Calculated properties

## clean (110) surface of tungsten, reaction HBpin → C6H12BO2* + H* (by C-H scission; HBpin = pinacolborane), 1.13 nm² surface unit cell, gas-phase pressure of 10 Pa
transition-state theory on rev-vdW-DF2//r2SCAN+rVV10 results
remark: this method missed its lab check on sticking probabilities; with estimated vibrations
lg(r_net / s⁻¹) per site, competing pathways excluded, T = 150 °C: 4.4
lg(r_net / s⁻¹) per site, competing pathways excluded, T = 250 °C: 4.3
lg(r_net / s⁻¹) per site, competing pathways excluded, T = 350 °C: 4.3
lg(r_net / s⁻¹) per site, competing pathways excluded, T = 450 °C: 4.2

## amorphous HfO2 film surface with an areal OH density of 6.7/nm², reaction MoO2Cl2 → MoO2Cl* + Cl* at a full inhibitor layer of acetylacetone (enol) (bound by Hacac + OH* → C5H7O2* + H2O; 3.3 per nm²), 1.19 nm² surface unit cell, gas-phase pressure of 10 Pa
transition-state theory on optB88-vdW//r2SCAN+rVV10 results
remark: not checked against measurements; a surface atom is drawn up, over an unknown barrier; from a constrained structure, not a true saddle; one patch of a glass that a learned potential made; the product can fall back, so it assumes a further step that takes 1 s; the top may be a constrained point on the way into the layer; with estimated vibrations
lg(r_net / s⁻¹) per site, competing pathways excluded, T = 250 °C: -10.6
lg(r_net / s⁻¹) per site, competing pathways excluded, T = 400 °C: -11.3
lg(r_net / s⁻¹) per site, competing pathways excluded, T = 550 °C: -11.7

## amorphous SiO2 with 4.1 OH per nm², reaction EtOH → OEt* + H* (by O-H scission, opening one of the surface's Si-O bonds; EtOH = ethanol), 1.45 nm² cell, gas at 10 Pa
transition-state theory on HSE06-D3(BJ)//r2SCAN+rVV10 results
remark: r2SCAN+rVV10 missed its lab check on sticking probabilities; a lower path may exist; one patch of a glass that a learned potential made; the product can fall back, so it assumes a further step that takes 1 s; the slab has a lower form; with estimated vibrations
lg(r_net / s⁻¹) per site, competing pathways excluded, T = 150 °C: -4.9
lg(r_net / s⁻¹) per site, competing pathways excluded, T = 250 °C: -5.7
lg(r_net / s⁻¹) per site, competing pathways excluded, T = 350 °C: -6.9
lg(r_net / s⁻¹) per site, competing pathways excluded, T = 450 °C: -7.7

## clean TiN(100), reaction Ru(tmm)(CO)3 → RuC7H6O3* (in which its C bonds to the surface's N; Ru(tmm)(CO)3 = tricarbonyl(trimethylenemethane)ruthenium), 1.16 nm² surface unit cell, gas-phase pressure of 10 Pa
transition-state theory on r2SCAN+rVV10 results
remark: this method missed its lab check on sticking probabilities; the product can fall back, so it assumes a further step that takes 1 s
lg(r_net / s⁻¹) per site, competing pathways excluded, T = 150 °C: -2.9
lg(r_net / s⁻¹) per site, competing pathways excluded, T = 250 °C: -3.4
lg(r_net / s⁻¹) per site, competing pathways excluded, T = 350 °C: -5.3
lg(r_net / s⁻¹) per site, competing pathways excluded, T = 450 °C: -6.7

## amorphous Si3N4 with 4.3 NH2 and 4.3 NH per nm², carrying the product of Ru(dmbd)(CO)3 → Ru(dmbd)(CO)2* + CO, reaction Ru(dmbd)(CO)2* + H2 → RuH(CO)2(dmbd·H)*, 1.16 nm² surface unit cell, gas-phase pressure of 10 Pa
transition-state theory on ωB97M-V//r2SCAN+rVV10 results
remark: not checked against measurements; a higher saddle may lie on the way; its edge-sharing tetrahedra may be unusually reactive; one patch of a glass that a learned potential made; the product can fall back, so it assumes a further step that takes 1 s; the slab has a lower form
lg(r_net / s⁻¹) per site, competing pathways excluded, T = 150 °C: -12.6
lg(r_net / s⁻¹) per site, competing pathways excluded, T = 250 °C: -12.2
lg(r_net / s⁻¹) per site, competing pathways excluded, T = 350 °C: -12.0
lg(r_net / s⁻¹) per site, competing pathways excluded, T = 450 °C: -11.8

## amorphous Al2O3 film surface with an areal OH density of 7.2/nm², reaction O-H* + SiH2Cl2 → O-SiH2Cl* + HCl, 1.11 nm² surface unit cell, gas-phase pressure of 10 Pa
transition-state theory on r2SCAN+rVV10 results
remark: this method missed its lab check on sticking probabilities; includes a surface proton's move; one patch of a glass that a learned potential made; other bonds change too; the saddle covers only part of the step; the slab has a lower form
lg(r_net / s⁻¹) per site, competing pathways excluded, T = 150 °C: 4.4
lg(r_net / s⁻¹) per site, competing pathways excluded, T = 250 °C: 4.4
lg(r_net / s⁻¹) per site, competing pathways excluded, T = 350 °C: 4.3
lg(r_net / s⁻¹) per site, competing pathways excluded, T = 450 °C: 4.2

## clean (0001) surface of ruthenium, reaction HfCp(NMe2)3 → Hf(C5H5)(NMe2)2* + NMe2* (HfCp(NMe2)3 = (cyclopentadienyl)tris(dimethylamido)hafnium) at a full inhibitor layer of 1,3-dimethylimidazol-2-ylidene (bound by IMe → C5H7N2* + ½ H2; 3.8 per nm²), less one molecule per cell,, 1.57 nm² surface unit cell, gas-phase pressure of 10 Pa
transition-state theory on rev-vdW-DF2//r2SCAN+rVV10 results
remark: not checked against measurements; a product has no bond to the surface, and might desorb; the product can fall back, so it assumes a further step that takes 1 s; with estimated vibrations
lg(r_net / s⁻¹) per site, competing pathways excluded, T = 150 °C: -31.2
lg(r_net / s⁻¹) per site, competing pathways excluded, T = 250 °C: -29.1
lg(r_net / s⁻¹) per site, competing pathways excluded, T = 350 °C: -27.7